Computed values

SrAuAs (P-6m2), +2.4% biaxial strain in the (0001) plane; r2SCAN meta-GGA; out-of-plane strain normal to (0001): -1.181 %
InB₇P₆As₂ (P3m1), biaxial ε_∥ = -1.6%, (0001) plane; r²SCAN+D3(BJ); out-of-plane strain normal to (0001): 0.238 %
Gd₂CN₂O₂ (P3̄m1), biaxial ε_∥ = -0.75%, (0001) plane; DFT (PBEsol); out-of-plane strain normal to (0001): 0.587 %
Ti₂BiNaO₆ (R3), biaxial ε_∥ = +1.2%, (0001) plane; r2SCAN meta-GGA; out-of-plane strain normal to (0001): -0.653 %
HgAsSb (P3m1), +2% biaxial strain in the (0001) plane; r2SCAN meta-GGA; out-of-plane strain normal to (0001): -3.810 %
ZnCd₅SSe₅ (P3m1), biaxial ε_∥ = -2%, (0001) plane; HSE06 hybrid DFT; out-of-plane strain normal to (0001): 1.616 %
AuPt₂Sr₆ (P3̄1m), biaxial ε_∥ = -2.4%, (0001) plane; r2SCAN meta-GGA; out-of-plane strain normal to (0001): 2.136 %
Ga₂S₂Te (R3̄m), biaxial ε_∥ = -3%, (0001) plane; r²SCAN+D3(BJ); out-of-plane strain normal to (0001): 2.097 %